With LDA, we obtain for a sheet of TaSnSe4 [P2/m] (1 layer) a work function of 5.63 eV. Calculations on the Ta_W defect in MoO6W [P4mm] (under -1.5% of biaxial strain in the (001) plane, 1 in 4) with PBE yield a lattice constant a of 5.251 Å, a lattice constant c of 4.208 Å, a mean distance from the doped site to its 5 nearest neighbours of 1.925 Å and a change in volume per atom of 0.915 %. Calculations on a (110) film of YPbPS (about 12 Å thick (on the ordered crystal's own axes), with In for the outermost Y) with PBE yield a mean distance to the nearest neighbour of 2.820 Å, a height between the outermost atoms of 8.900 Å and a distance from a replaced site to the nearest atom of the rest of the film of 2.733 Å. Calculations on the Cu_Ru^0 defect in Al4CuRu [R-3m] (24-atom cell, from the pure elements) with r2SCAN (remark: doubtful: it includes the strain energy of another functional's geometry) yield a formation energy of 0.53 eV. With PBE, we obtain for the V_Li^0 defect in F3LiNa2 [P-3m1] (24-atom cell) a net spin moment of the cell of 1 μB and a largest spin moment on one atom of 0.145 μB. With PBE, we obtain for an ultrathin sheet of Ga6S3Se2Te (remark: doubtful: the cell and its end members may not have kept one structure) an energy of mixing from Ga2SeS and Ga2TeS as such sheets of -2.928 meV/atom. Experimentally, bulk SZn (sphalerite, F-43m) has a band gap of 3.6 eV (at Γ). Calculations on a (110)-oriented surface of cubic SZn (11.6 Å film) with HSE06@PBE yield a computed band gap of 3.41 eV. When AlLaO3 (R-3c) is measured, the formation enthalpy is -3.7185 eV/atom (298 K). With PBE, we obtain for rhombohedral perovskite AlLaO3 a formation energy of -3.24 eV per atom.